r2SCAN+rVV10 predicts that the ligand transfer F* + AlCl(CH3)2 → CH3* + AlFCl(CH3), which hands CH3 to a top Zn atom (originally bonded to 5 F) on (110)-oriented ZnF₂ surface (surface area of 1.65 nm² per cell) has a carbon-zinc distance in the transition-state geometry, for the bond that forms of 1.99 Å, an aluminum-fluorine distance in the transition-state geometry, for the bond that forms of 1.86 Å, a r(Al-C) at the TS, bond broken of 2.63 Å, a r‡(F-Zn), shorter of two cleaved bonds of 2.14 Å, a F–Zn distance at the saddle point, longer of two bonds broken by the reaction of 2.18 Å and a lower bound on the barrier's imaginary frequency along the reaction coordinate at the transition state of 49 cm^-1.